Computed values

bare Ru(0001), H2 adsorbed on a full inhibitor layer of isopropanol (bound by iPrOH → C3H7O* + ½ H2; 3.8 per nm²), 1.57 nm² cell
functional: r²SCAN+rVV10
remark: the adsorbed molecule has a nearly broken bond
d(H_ads–Ru_surf), shortest: 1.67 Å
Δd/d<sub>0</sub> of the molecule's most elongated H-H bond upon adsorption: 33 %
net Bader charge of the adsorbed molecule: -0.11 e

amorphous TiO<sub>2</sub> (4.1 OH/nm²) after O-H* + RuCp2 → O-Ru(C<sub>5</sub>H<sub>5</sub>)* + CpH, H2 adsorbed, 1.46 nm² cell
functional: r²SCAN+rVV10
remark: includes a rearrangement of the surface; one patch of a glass that a learned potential made
d(H_ads–Ru_surf), shortest: 1.72 Å
Δd/d<sub>0</sub> of the molecule's most elongated H-H bond upon adsorption: 19 %
net Bader charge of the adsorbed molecule: -0.04 e

methylated amorphous SiO2 (a model of SiOCH), with 2.8 Si-CH3 and 1.4 OH per nm², carrying the product of O-H* + Ru(acac)2(CO)2 → O-Ru(acac)(CO)2* + Hacac, H2 adsorbed, 1.45 nm² cell
functional: r²SCAN+rVV10
remark: one patch of a glass that a learned potential made; the slab may have a lower form
d(H_ads–Ru_surf), shortest: 1.75 Å
Δd/d<sub>0</sub> of the molecule's most elongated H-H bond upon adsorption: 13 %
net Bader charge of the adsorbed molecule: 0.04 e